transition-state theory on optB88-vdW//r²SCAN+rVV10 run on W (110), bare, H2O adsorbed on a full inhibitor layer of octylphosphonic acid (bound by OctPO3H2 → PC8H18O3* + ½ H2; 5.4 per nm²), at a gas pressure of 10 Pa, in a 1.48 nm² simulation cell (remark: r2SCAN+rVV10 missed its lab check on layers' densities and losses) finished: log10(θ) at adsorption-desorption equilibrium for the intact molecule, 250 °C, reactions ignored = -9.3
transition-state theory on r²SCAN+rVV10 run on bare TiN(100) slab, MoO2Cl2 adsorbed on a full inhibitor layer of 1-octanethiol (bound by OctSH → C8H17S* + ½ H2; 5.6 per nm²), less one molecule per cell,, at a gas pressure of 10 Pa, in a 1.78 nm² simulation cell (remark: not checked against measurements; the adsorbed precursor has a lower state, perhaps behind a barrier; the reference layer relaxed to a lower form; with estimated vibrations) finished: log10(θ) at adsorption-desorption equilibrium for the intact molecule, 400 °C, reactions ignored = -10.1
transition-state theory on HSE06-D3(BJ)//r²SCAN+rVV10 run on hydroxylated (-111) surface of monoclinic HfO2 with terminal and bridging OH coverages of 2.3 and 2.3 nm⁻², respectively, tetrakis(dimethylamido)hafnium adsorbed on a full inhibitor layer of (dimethylamino)trimethylsilane (bound by SiMe3(NMe2) + H* → SiC3H9* + C2H7N; 3.1 per nm²), less one molecule per cell,, at a gas pressure of 10 Pa, in a 1.31 nm² simulation cell (remark: not checked against measurements; the reference layer relaxed to a lower form; with estimated vibrations) finished: log10(θ) at adsorption-desorption equilibrium for the intact molecule, 250 °C, reactions ignored = -8.0
transition-state theory on optB88-vdW//r²SCAN+rVV10 run on methylated amorphous SiO2 with 2.8 Si-CH3/nm² and 1.4 OH/nm² (model of SiOCH), HCl adsorbed on a full inhibitor layer of acetic acid (bound by AcOH + OH* → C2H3O2* + H2O; 0.7 per nm²), at a gas pressure of 10 Pa, in a 1.45 nm² simulation cell (remark: r2SCAN+rVV10 missed its lab check on layers' densities and losses; one patch of a glass that a learned potential made; the slab may have a lower form) finished: log10(θ) at adsorption-desorption equilibrium for the intact molecule, 250 °C, reactions ignored = -6.8